Simulation summary

crystal & space group & system & method & remark & result \\
\hline
ZrPtS2Se2 & Pm & sheet, 1 layer & r2SCAN+rVV10 & doubtful & electron affinity χ 5.29 eV \\
(0001)-oriented hexagonal Ti3Sn surface & - & 9.4 Å film & RPBE & - & calculated band-gap energy 0.00 eV \\
ordered CdTe0.5Se0.5 & P-4m2 & Ga_Cd, 1 in 16 & r2SCAN+rVV10 & doubtful & substitutional energy 1.00 eV \\
iridium platinum oxide (IrPtO4) & P-421m & (100) slab, 9.1 Å film & DFT-PBE & - & vacuum work function 6.66 eV \\
Y2Al5In & I4/mmm & - & DFT-PBEsol & doubtful: it includes the strain energy of another functional's geometry & mixing enthalpy with respect to Pm-3m YAl3 and Pm-3m YIn3 26.00 meV per atom \\
Ga5PAs2Sb2 & Imm2 & Pb_Ga (next to 1 As and 3 Sb), 10% Pb & DFT-PBE & - & calculated E_LUMO − E_HOMO 0.000 eV \\
AgAl5 intermetallic & C2/m & (100) slab, 7.0 Å film & WC & - & electronic DOS in a window of about ±0.2 eV centered on the Fermi energy 0.489 states/eV per atom \\
ordered Sn0.125Ge0.75Si0.125 & P3m1 & - & DFT-PBEsol & - & electronic DOS in a window of about ±0.4 eV centered on the Fermi energy 0.091 states/eV per atom \\